Computed values

Crystal; Space group; Case; Functional; Remark; Result
Pt7Ni5; P2/m; neutral antisite nickel on the platinum sublattice (Ni_Pt) (next to 7 Ni and 5 Pt), 24-atom cell, Pt-rich; optPBE-vdW; doubtful: it includes the strain energy of another functional's geometry; defect formation energy 0.1 eV
γ-Nb4N3; -; selenium-on-nitrogen substitution (Se_N) (site 1 of 2), 1 in 15; LDA; -; density of states within about 0.4 eV of the Fermi energy 0.429 states/eV per atom
ScHf2Al9; P4/mmm; neutral antisite hafnium on the aluminum sublattice (Hf_Al) (site 3 of 4), 24-atom cell; r²SCAN+SOC; -; density of states within about 0.4 eV of the Fermi energy 0.356 states/eV per atom
NbFeIrAl; F-43m; (110) face, 4.3 Å film; r2SCAN; -; WF 4.5 eV